- SrCd2P2 (P-3m1): AFQMC on cohesion (with the RPA's size correction) cohesive energy by AFQMC 2.82 eV per atom, share of the cohesive energy that comes from correlation 47.7 %
- chalcopyrite ZnSiAs2: AFQMC on cohesion (with the RPA's size correction) cohesive energy by AFQMC 3.271 eV per atom, share of the cohesive energy that comes from correlation 51 %
- CuCd2GaTe4 (I-42m): AFQMC on cohesion (with the RPA's size correction) cohesive energy by AFQMC 2.72 eV per atom, share of the cohesive energy that comes from correlation 49 %
- rock-salt CaO (Fm-3m): AFQMC on cohesion (with the RPA's size correction) cohesive energy by AFQMC 5.52 eV per atom, share of the cohesive energy that comes from correlation 32.9 % [experimental value: cohesive energy 5.5 eV per atom (cubic, atomization enthalpy at 298 K, thermochemical cycle)]